r²SCAN predicts that an H atom (neighbours Ga at 1.71 Å (which has 3 O), In at 2.06 Å (5 O); nearest O at 2.65 and 2.79 Å) at an O vacancy holding one H (charge +1; as H on metal; the missing O was bonded to 2 In, 1 Ga and 1 Zn; nearest metals Ga at 2.0 Å, In at 2.0 Å, In at 2.5 Å, Zn at 2.8 Å and Zn at 3.5 Å) in amorphous InGaZnO4 with a low mass density of 4.75 g cm⁻³ (remark: such values missed their lab check, which had only other elements; a learned potential made the glass) has a C_Q(²H) of 0.041 MHz and an electric field gradient asymmetry parameter of 0.66.
PBEsol on HSE06 geometries gives the vacancy–oxygen complex (V_Ga–O_N) in wurtzite gallium(III) nitride in P63mc (charge -1, spin 1/2, about C1 symmetry, nucleus: Ga with 4 N at 1.92 to 1.95 Å, 1.92 Å from the atom with the most spin) a CQ(⁶⁹Ga) of 10.3 MHz and a net spin within the atom's Voronoi cell of -0.001 electrons.
transition-state theory on r2SCAN+rVV10 gives the reaction O-[C4H12NSi]* + MoCp2H2 → O-MoH(C5H5)2* + [C4H12NSi]H (MoCp2H2 = bis(cyclopentadienyl)dihydridomolybdenum) at a full inhibitor layer of bis(dimethylamino)dimethylsilane (bound by SiMe2(NMe2)2 + H* → SiC4H12N* + C2H7N; 2.1 per nm²) on amorphous SiO2 with 4.1 OH per nm² (1.45 nm² cell, gas at 10 Pa) (remark: not checked against measurements; from a constrained structure, not a true saddle; one patch of a glass that a learned potential made; the slab has a lower form; with estimated vibrations) a log10(net TOF / s⁻¹) at 150 °C, without competing reactions of -38.4, a log10(net TOF / s⁻¹) at 250 °C, without competing reactions of -31.1 and a log10(net TOF / s⁻¹) at 350 °C, without competing reactions of -26.2.
r2SCAN+rVV10 gives Se-substitutional Bi in freestanding ML InSe a favored charge state with the Fermi energy at the gap centre of -1 e.